formula  space group  case  method  remark  result
Zn3CTe  #47  at 16 gigapascals  PW91  -  N(E) within ~0.2 eV of E_F 0.194 states/eV per atom
fluorite hafnium dihydride  -  -  r2SCAN  doubtful: the average over energy may be far from the value at the Fermi level itself, and can even change the other way  N(E) within ~0.2 eV of E_F 0.385 states/eV per atom
tin arsenide (SnAs)  #225  at the lattice parameters of SnSb  LDA  -  N(E) within ~0.2 eV of E_F 0.436 states/eV per atom; mean Fermi speed 12.01 10⁵ m/s; modulus of rigidity (Hill average) 25.27 GPa; Hill-averaged Young's modulus 58.19 GPa; elastic modulus C11 64.99 GPa; elastic modulus C12 9.22 GPa
VTiGe2Si2  F222  on the lattice of HfTiGe2Si2  r2SCAN  -  N(E) within ~0.2 eV of E_F 0.406 states/eV per atom
VSnTe4  P3m1  -  LDA  -  N(E) within ~0.2 eV of E_F 0.789 states/eV per atom; spin polarization P close to the Fermi level 51.82 %; highest spin moment of any atom 1.468 Bohr magnetons
Mo2RuSi6  #164  at 3 gigapascals  PBEsol  -  N(E) within ~0.2 eV of E_F 0.531 states/eV per atom
copper(II) oxide (CuO)  #131  +2% strain applied along the [110] axis  r2SCAN  -  N(E) within ~0.2 eV of E_F 0.554 states/eV per atom; mean Fermi speed 2.951 10⁵ m/s; strain energy per atom 0.260 meV per atom; axial stress under uniaxial loading (tensile positive) 0.401 GPa
D022 niobium trialuminide  -  +2.25% [110]/[001] shear strain  r2SCAN  -  N(E) within ~0.2 eV of E_F 0.114 states/eV per atom; strain energy per atom 2.880 meV per atom; shear stress τ 2.606 GPa
Nb2SrBaO6  #225  -  PBE  -  N(E) within ~0.2 eV of E_F 0.263 states/eV per atom; modulus of rigidity (Hill average) 85.73 GPa; Hill-averaged Young's modulus 220.6 GPa; elastic modulus C11 324.1 GPa; elastic modulus C12 96.19 GPa; elastic modulus C44 70.77 GPa
Sn2VS2Se4  #8  +2.25% (001) biaxial strain  PBE+D3(BJ)  -  N(E) within ~0.2 eV of E_F 0.546 states/eV per atom; spin polarization P close to the Fermi level 60.67 %; highest spin moment of any atom 1.169 Bohr magnetons; strain energy per atom 6.975 meV per atom; average in-plane normal stress (+ tensile, − compressive) 2.155 GPa
Ta  Im-3m  -  MS2  -  N(E) within ~0.2 eV of E_F 1.294 states/eV per atom; mean Fermi speed 6.167 10⁵ m/s
Cd2SO  #123  +0.5% (110) biaxial strain  PBEsol  -  N(E) within ~0.2 eV of E_F 0.014 states/eV per atom; strain energy per atom 0.441 meV per atom; average in-plane normal stress (+ tensile, − compressive) 0.856 GPa